Calculated properties

the reaction AlH(CH3)2* → Al(CH3)2* + H* on Al-terminated Al3Ti(110) precovered with 17.1 Al per nm² (1.4 nm² cell) was studied in harmonic transition-state theory on optB88-vdW//rev-vdW-DF2 (remark: the same calculation in rev-vdW-DF2 missed its lab check on clean surfaces' barriers), where its log10 of the forward rate constant in s⁻¹ at 200 °C equals 7.3, its log10 of the forward rate constant in s⁻¹ at 300 °C equals 8.2, its log10 of the forward rate constant in s⁻¹ at 400 °C equals 8.9, its log10 of the reverse rate constant in s⁻¹ at 300 °C, per site at unit coverages equals 11.0 and its log10 of the reactive sticking probability at 300 °C equals 0.0. Within binary-encounter-Bethe (BEB) theory on G0W0 levels//ωB97X-D3(BJ), gaseous FeCp(CO)2 (name: dicarbonyl(cyclopentadienyl)iron) (remark: not checked against measurements) is found to have a total electron-impact ionization cross section at 8 eV of 0.0659 Å², a total electron-impact ionization cross section at 10 eV of 0.619 Å², a total electron-impact ionization cross section at 12 eV of 1.50 Å², a total electron-impact ionization cross section at 15 eV of 3.06 Å², a total electron-impact ionization cross section at 20 eV of 7.08 Å² and a total electron-impact ionization cross section at 30 eV of 13.6 Å². Within r2SCAN+rVV10, monoclinic (P21/c) Hf0.5Zr0.5O2 with Ba on 6.25% of the cation sites and compensating vacancies on 3.12% of the O sites (clamped to the polar phase's (001) plane at 0% biaxial strain, in its own lowest orientation, one quasi-random Hf15Zr15Ba2O62 cell) is found to have an effective coordination number around Ba of 5.9, an average bond length lav of Ba of 2.576 Å, an effective coordination number around Hf of 6.6, an average bond length lav of Hf of 2.122 Å, an effective coordination number around Zr of 6.5 and an average bond length lav of Zr of 2.135 Å. Within TASK on r2SCAN geometries, magnesium-doped 4H-SiC (P6_3mc) with [Mg_Si] = 7.6×10²⁰ cm⁻³ (1.56% of that sublattice) (ordered neutral k-site dopants, 4 C neighbors, undoped-host lattice (r2SCAN), site sym. 3m, w/o SOC) (remark: not checked against measurements; another form is close in energy, and other methods may prefer it) is found to have a total magnetic moment per dopant of 2 μB, a μ(Mg) of 0.05 μB and a magnetic moment μNN on the neighbors of Mg of 0.69 μB.